{"compound": "YCuGa2Al4 intermetallic", "space_group": "P4/mmm, No. 123", "method": "LDA", "average DOS within approximately ±0.2 eV of the Fermi level [states/eV per atom]": 0.305}